Simulation summary

- triclinic Al2IClBr4 [P1]: GW (G₀W₀@PBE) calculated minimum direct energy gap 5.218 eV
- 4H-ZnS [P63mc], +0.5% uniaxial deformation along [0001]: HSE06 calculated minimum direct energy gap 3.283 eV, energy relative to the unstrained structure 0.330 meV per atom, uniaxial stress σ (positive in tension) 0.909 GPa; vs experiment: unstrained ZnS (4H, P63mc): band gap = 3.85 eV
- monoclinic GaAl5P5As [Cm], at 1 GPa: r2SCAN calculated minimum direct energy gap 2.155 eV
- RbHI2 [I4/mcm]: DD-r²SCANH calculated minimum direct energy gap 6.145 eV